DFT results

When CoRu₄Ta₂Ti₃ (space group P4mm) is calculated with PBEsol, the DOS near EF (about ±0.2 eV) is 0.886 states/eV per atom, the Hill shear modulus is 80.80 GPa, the E_VRH is 217.9 GPa, the elastic stiffness constant C11 is 372.6 GPa, the elastic stiffness constant C12 is 147.3 GPa and the elastic stiffness constant C13 is 198.9 GPa.
We ran PET-MAD-S 1.6 (machine-learned potential) on Sc₂Te (space group C2/m) and found that its incompressibility is 46 GPa.
We ran r²SCAN-L on an Al_As center in RuMgAs (space group Pnma) (1 of 8 replaced) and found that its DOS near EF (about ±0.4 eV) is 0.443 states/eV per atom.
We ran N12-SX on a sheet of Bi2S2Se (space group R-3m) (2 layers) and found that its electron affinity (EA) is 4.95 eV.